Computed values

An Au_Nb center in trigonal Ba₃SrNb₂O₉ (P-3m1) (substituted fraction x = 1/4) was studied in HSE06 (remark: doubtful: two programs disagree under PBEsol), where its substitutional energy equals 11.53 eV.
A Hf_Zn center in ilmenite-type zinc metastannate (R-3) (substituted fraction x = 1/8) was studied in rev-vdW-DF2 (remark: doubtful: it includes the strain energy of another functional's geometry), where its substitutional energy equals -4.33 eV.
A Ca_Ba center (7-fold site) in orthorhombic barium orthosilicate (Pnma) (substituted fraction x = 1/8) was studied in MACE-MPA-0+D3(BJ) (machine-learned potential), where its substitutional energy equals -0.06 eV.
Sb substituting for Ge in Hf4GeC2Bi (P-6m2) (1 in 4) was studied in vdW-DF3-opt1 (remark: doubtful: it includes the strain energy of another functional's geometry), where its substitutional energy equals 0.27 eV.
An I_Te center (4-fold site) in monoclinic TaTe₂Br₂ (C2/m) (substituted fraction x = 1/16) was studied in HSE06+D3(BJ) (remark: doubtful: it includes the strain energy of another functional's geometry), where its substitutional energy equals 0.02 eV.
Within rVV10, a Nb_Hf center (next to 6 Te) in trigonal Hf₂ZrSeTe₅ (P3m1) (substituted fraction x = 1/8) is found to have a substitutional energy of 1.37 eV.
An As_Ge center in tetragonal Fe₄IrCoGe₂ (P-4m2) (substituted fraction x = 1/8) was studied in r²SCAN+rVV10 (remark: doubtful: it includes the strain energy of another functional's geometry), where its substitutional energy equals 0.49 eV.
A Br_O center in hexagonal Zr₃O (P6₃22) (substituted fraction x = 1/6) was studied in HSE06, where its substitutional energy equals 5.81 eV.
Within LDA, Zn substituting for Ge in chalcopyrite CdGeP2 (I-42d) (1 in 8) (remark: doubtful: it includes the strain energy of another functional's geometry) is found to have a substitutional energy of 1.13 eV.
P substituting for Sn in CaSnO3 (R-3) (1 in 8) was studied in PBEsol, where its substitutional energy equals 1.22 eV.
Within N12, a Mg_In center (site 1 of 2) in tetragonal CaIn₆Sn (P4/mmm) (substituted fraction x = 1/24) is found to have a substitutional energy of 0.11 eV.
Within HSE06, Bi substituting for Hg in stannite Cu2HgSiTe4 (I-42m) (1 in 5) (remark: doubtful) is found to have a substitutional energy of 1.34 eV.
Within HSE06, an Y_La center in cubic Mg₂LaAg (F-43m) (substituted fraction x = 1/8) is found to have a substitutional energy of 0.22 eV.
Hg substituting for Ga in Ni3Zn3Ga (R-3m) (1 in 4) was studied in SCAN+rVV10 (remark: doubtful: it includes the strain energy of another functional's geometry), where its substitutional energy equals 1.16 eV.
Within HSE06, a N_O center in cubic BaSrHfNbO₆ (F-43m) (substituted fraction x = 1/24) (remark: doubtful: it includes the strain energy of another functional's geometry) is found to have a substitutional energy of 2.34 eV.
A Na_Ti center (7-fold site) in monoclinic Ti₃B₄ (C2/m) (substituted fraction x = 1/15) was studied in PET-OMAD-S (machine-learned potential), where its substitutional energy equals 4.72 eV.
A S_O center (3-fold site) in orthorhombic Rb₂H₂SeO₂Cl₄ (Cmc2₁) (substituted fraction x = 1/8) was studied in LDA, where its substitutional energy equals 2.02 eV.
Within rMS-RPBEl, a Cd_Pd center in cubic ScPd (Pm-3m) (substituted fraction x = 1/16) (remark: doubtful: it includes the strain energy of another functional's geometry) is found to have a substitutional energy of 1.35 eV.
Sb substituting for Pb (9-fold site) in Th5Pb4 (P63/mcm) (1 in 16) was studied in r²SCAN+SOC (remark: doubtful: it includes the strain energy of another functional's geometry), where its substitutional energy equals -1.07 eV.
A Pb_Sn center in a sheet of SnPt₂Se₆ (substituted fraction x = 1/4) was studied in PBEsol, where its substitutional energy equals 0.99 eV.
A Ga_Al center in cubic Ti₇Al (Fm-3m) (substituted fraction x = 1/4) was studied in rev-vdW-DF2 (remark: doubtful: it includes the strain energy of another functional's geometry), where its substitutional energy equals -0.19 eV.
Within HSE06, B substituting for Zn in stannite Cu2ZnGeS4 (I-42m) (1 in 4) (remark: doubtful: it includes the strain energy of another functional's geometry) is found to have a substitutional energy of 2.78 eV.
An Ag_Ti center in tetragonal ZrTiCu (P4/nmm) (substituted fraction x = 1/8) was studied in PET-OMat-S (machine-learned potential), where its substitutional energy equals 1.01 eV.
A Sn_Ge center in cubic TaGe (P2₁3) (substituted fraction x = 1/16) was studied in HSE06, where its substitutional energy equals 1.01 eV.